Calculations on orthorhombic Pd2PbGe (Pmn21, orthorhombic) with r²SCAN yield a crystal density of 10.91 g/cm3, an average nearest-neighbour interatomic distance of 2.600 Å, a length of lattice vector a of 3.583 Å, a cell parameter along the b axis of 6.531 Å, a c lattice constant of 6.407 Å and an average distance from Pb to its 8 nearest neighbors of 2.978 Å. Calculations on trigonal In2GaAs2Sb (P3m1, trigonal) with GGA-PBEsol yield a crystal density of 5.576 g/cm3, an average nearest-neighbour interatomic distance of 2.576 Å, a length of lattice vector a of 4.313 Å, a c lattice constant of 10.55 Å and an average distance from Ga to its 4 nearest neighbors of 2.596 Å. With GGA-PBEsol, we obtain for tetragonal Zn4S2TeSe (P-4m2, tetragonal) (1/1 superlattice) a crystal density of 5.030 g/cm3, an average nearest-neighbour interatomic distance of 2.391 Å, a length of lattice vector a of 3.971 Å, a c lattice constant of 11.14 Å, an average distance from Se to its 4 nearest neighbors of 2.434 Å and an average distance from Te to its 4 nearest neighbors of 2.569 Å. With GGA-PBEsol, we obtain for AgAlSeS (P-4) (2 + 2 superlattice) a crystal density of 4.577 g/cm3, an average nearest-neighbour interatomic distance of 2.375 Å, a length of lattice vector a of 5.764 Å, a c lattice constant of 10.74 Å, an average distance from S to its 4 nearest neighbors of 2.397 Å and an average distance from Se to its 4 nearest neighbors of 2.498 Å.